Simulation summary

* SiC [P63mc], interstitial Na at the triple Shockley stacking fault (5,3) on (0001), 4H polytype, Zhdanov numbers counted towards the Si face, charge +1, relative to its lowest site in the bulk on the polar fault's lower-energy side: r2SCAN (VASP) (remark: not checked against measurements; uncertain by about 0.01 eV from the potential step across the fault) site energy (4.7 Å from the fault's middle towards the cation face, beside 4 Si and 6 C) 1.984 eV, site energy (12.3 Å from the fault's middle towards the anion face, beside 4 C) 1.393 eV, site energy (12.3 Å from the fault's middle towards the cation face, beside 4 Si and 6 C) 2.024 eV, site energy (12.9 Å from the fault's middle towards the anion face, beside 4 Si and 6 C) 1.773 eV, site energy (12.9 Å from the fault's middle towards the cation face, beside 4 C) 1.645 eV